Si: the Si(001) surface with 3 Cl added and 2 Si removed, structure 942c84; r²SCAN; energy relative to the initial configuration: -0.18 eV